GGA-PBEsol gives the (11-20) surface of MgSnN2 in P3m1 (5.1 Å film) a mean nearest-neighbour distance of 2.006 Å, a separation of the film's two opposite outermost atomic planes of 3.489 Å and a minimum interatomic distance of 1.953 Å.
GGA-PBE predicts that the (100) surface of Sr2NiMoO6 in I4/m (5.6 Å film) (remark: not the ground state) has a mean nearest-neighbour distance of 1.956 Å, a separation of the film's two opposite outermost atomic planes of 5.200 Å and a minimum interatomic distance of 1.778 Å.
GGA-PBE predicts that the orthorhombic BiZn (010) surface in Pbca, no. 61 (8.1 Å thick layer) has a mean nearest-neighbour distance of 2.742 Å, a separation of the film's two opposite outermost atomic planes of 5.806 Å and a minimum interatomic distance of 2.675 Å.
r²SCAN gives a (001)-oriented surface of sellaite (magnesium difluoride) (6.0 Å thick layer) a mean nearest-neighbour distance of 1.891 Å, a separation of the film's two opposite outermost atomic planes of 4.671 Å and a minimum interatomic distance of 1.869 Å.
GGA-PBE predicts that the orthorhombic CrTiO4 (010) surface in Cmmm, no. 65 (9.7 Å thick layer) has a mean nearest-neighbour distance of 1.888 Å, a separation of the film's two opposite outermost atomic planes of 8.853 Å and a minimum interatomic distance of 1.799 Å.
GGA-PBE predicts that the tetragonal HgNa2O2 (100) surface in I4/mmm, no. 139 (3.5 Å thick layer) has a mean nearest-neighbour distance of 2.064 Å, a separation of the film's two opposite outermost atomic planes of 2.272 Å and a minimum interatomic distance of 1.985 Å.
GGA-PBE gives the B19 PdTi (001) surface (9.8 Å thick layer) a mean nearest-neighbour distance of 2.712 Å, a separation of the film's two opposite outermost atomic planes of 7.593 Å and a minimum interatomic distance of 2.702 Å.
GGA-PBEsol gives the hexagonal RuMoN2 (11-20) surface in P6_3/mmc, no. 194 (4.3 Å thick layer) a mean nearest-neighbour distance of 2.025 Å, a separation of the film's two opposite outermost atomic planes of 2.734 Å and a minimum interatomic distance of 2.011 Å.
GGA-PBEsol predicts that the monoclinic Al2Ge2O7 (001) surface in C2/c, no. 15 (9.1 Å thick layer) has a mean nearest-neighbour distance of 1.749 Å, a separation of the film's two opposite outermost atomic planes of 7.581 Å and a minimum interatomic distance of 1.708 Å.
GGA-PBEsol predicts that the orthorhombic PbBa (100) surface in Cmcm, no. 63 (10.6 Å thick layer) has a mean nearest-neighbour distance of 3.315 Å, a separation of the film's two opposite outermost atomic planes of 8.144 Å and a minimum interatomic distance of 3.028 Å.
GGA-PBE predicts that a (0001) film of elemental ruthenium (Ru) (around 9 angstroms thick, outermost ruthenium swapped out for platinum) has a mean nearest-neighbour distance of 2.633 Å, a vertical distance between the top and bottom atoms of 6.633 Å and a nearest-neighbor distance between a substituted site and the rest of the film of 2.798 Å.
r²SCAN predicts that the (11-20) surface of B3As2Sb in P3m1 (3.5 Å film) has a mean nearest-neighbour distance of 2.011 Å, a separation of the film's two opposite outermost atomic planes of 2.459 Å and a minimum interatomic distance of 1.961 Å.
GGA-PBE predicts that the (110) surface of HfZrC2 in P4/mmm (7.0 Å film) has a mean nearest-neighbour distance of 2.281 Å, a separation of the film's two opposite outermost atomic planes of 4.647 Å and a minimum interatomic distance of 2.231 Å.
GGA-PBEsol predicts that the cubic Al2RhOs (110) surface in Fm-3m, no. 225 (4.2 Å thick layer) has a mean nearest-neighbour distance of 2.565 Å, a separation of the film's two opposite outermost atomic planes of 2.192 Å and a minimum interatomic distance of 2.555 Å.
GGA-PBEsol predicts that the hexagonal AgCo (11-20) surface in P-6m2, no. 187 (8.0 Å thick layer) has a mean nearest-neighbour distance of 2.432 Å, a separation of the film's two opposite outermost atomic planes of 7.074 Å and a minimum interatomic distance of 2.213 Å.
PBE+D3(BJ) predicts that a sheet of InGaSe3 in R3m (2 layers) has a mean nearest-neighbour distance of 2.507 Å, a vertical distance between the top and bottom atoms of 16.06 Å and an average spacing between neighboring layers of 9.549 Å.